Computed values

* NV⁻ colour centre in diamond with one back-position Si atom, 0.5% carbon-13 and 10% silicon-29: VASP (PBE) and PyCCE nuclear memories per centre 0.241, inhomogeneous dephasing time T_2* 4.38 µs, Hahn-echo T2 1.92 ms
* neutral OV center with Ge at the side site in 3C-SiC with 6.4% ¹³C and 0.5% ²⁹Si under (−1, −1, 0)% strain: our DFT code (PBE, 216 sites) and PyCCE nuclear memories per centre 0.847, inhomogeneous dephasing time T_2* 0.663 µs